Simulation summary

We ran PBEsol on the exchange of a solute In atom with a neighboring Ru vacancy in Ru (space group No. 194) (hop length 2.7 Å, hop vector (1, 1, 0) in units of the lattice vectors a, b, c) (remark: not checked against measurements) and found that its energy barrier E_b is 0.99 eV.
When the exchange of a host Al atom with a neighboring Al vacancy in intermetallic Re2Al (space group No. 139) (hop length 2.98 Å, hop vector (-1, 0, 0) in units of the lattice vectors a, b, c) is calculated with PBEsol (remark: not checked against measurements), the energy barrier E_b is 3.16 eV.
When the exchange of a solute Nb atom with a neighboring Mo vacancy in Mo (space group No. 229) (hop length 2.73 Å, hop vector (0.5, 0.5, 0.5) in units of the lattice vectors a, b, c) is calculated with r2SCAN (remark: not checked against measurements), the energy barrier E_b is 1.21 eV.
We ran PBEsol on the jump of one solute Zr atom into a neighboring Rh vacancy in Rh (space group Fm-3m) (2.69 Å jump with fractional vector 0, 0.5, 0.5) (remark: not checked against measurements) and found that its energy barrier E_b is 0.89 eV.
When the exchange of a solute Ti atom with a neighboring Ta vacancy in Ta (space group No. 229) (hop length 2.86 Å, hop vector (0.5, 0.5, 0.5) in units of the lattice vectors a, b, c) is calculated with PBEsol (remark: not checked against measurements), the energy barrier E_b is 0.53 eV.
When the exchange of a solute Sn atom with a neighboring Al vacancy in Al (space group No. 225) (hop length 2.83 Å, hop vector (0, 0.5, 0.5) in units of the lattice vectors a, b, c) is calculated with r2SCAN (remark: not checked against measurements), the energy barrier E_b is 0.41 eV.
We ran RPBE on the exchange of a solute In atom with a neighboring Cu vacancy in Cu (space group No. 225) (hop length 2.53 Å, hop vector (0, 0.5, 0.5) in units of the lattice vectors a, b, c) (remark: not checked against measurements) and found that its energy barrier E_b is 0.32 eV.
We ran r2SCAN on the jump of one host Sc atom into a neighboring Sc vacancy in ScSi (space group Cmcm) (3.31 Å jump with fractional vector 0, 0.28, -0.5) (remark: not checked against measurements) and found that its energy barrier E_b is 2.91 eV.